Simulation summary

Task: estimate the HSE06 result for Pd_Mg in B1 magnesium oxide (charge 0, spin 1, about Oh symmetry, nucleus: Mg with 6 O at 2.04 to 2.11 Å, 4.24 Å from the atom with the most spin, mean of 6 alike) (remark: the isotropic part lacks core polarization).
Answer: A_iso(²⁵Mg) -1.75 MHz and axial component b of the ²⁵Mg hyperfine tensor (A_∥ = A_iso + 2b) -0.24 MHz